Calculated properties

1. wurtzite AlN, zinc replacing aluminum paired with titanium replacing aluminum, charge +1, spin 1/2, about Cs symmetry, nucleus: N with 4 Al at 1.89 to 1.90 Å, 2.93 Å from the atom with the most spin: r2SCAN on HSE06 geometries ¹⁴N nuclear quadrupole coupling constant 0.34 MHz, atomic spin population (Voronoi partitioning) 0.052 electrons
2. cubic Y2O3, nitrogen replacing oxygen paired with germanium replacing yttrium, charge +1, spin 1/2, on the Y site with 6 O at a mean 2.28 Å, about C1 symmetry, nucleus: N with 1 Ge at 1.86 Å and 3 Y at 2.54 to 2.64 Å, part of the defect and with the most spin: PBEsol on HSE06 geometries (remark: the sign means little, as η is near 1) ¹⁴N nuclear quadrupole coupling constant -4.42 MHz
3. sapphire (Al2O3), nitrogen replacing oxygen paired with germanium replacing aluminum, charge -1, spin 1/2, about C1 symmetry, nucleus: N with 1 Ge at 1.79 Å and 3 Al at 1.84 to 1.93 Å, part of the defect, 1.79 Å from the atom with the most spin: r2SCAN on HSE06 geometries (remark: this charge is never the stable one) ¹⁴N nuclear quadrupole coupling constant 1.97 MHz, atomic spin population (Voronoi partitioning) 0.098 electrons
4. α-GaN, beryllium replacing gallium paired with boron replacing gallium, charge 0, spin 1/2, about Cs symmetry, nucleus: N with 1 B at 1.60 Å and 2 Ga at 2.01 Å, with the most spin: r2SCAN on HSE06 geometries ¹⁴N nuclear quadrupole coupling constant 3.70 MHz, atomic spin population (Voronoi partitioning) 0.780 electrons
5. Si2N2O in Cmc21, carbon replacing nitrogen paired with carbon replacing nitrogen, charge 0, spin 1, about C1 symmetry, nucleus: N with 3 Si at 1.72 to 1.73 Å, 2.83 Å from the atom with the most spin: r2SCAN on HSE06 geometries ¹⁴N nuclear quadrupole coupling constant -2.03 MHz, atomic spin population (Voronoi partitioning) 0.035 electrons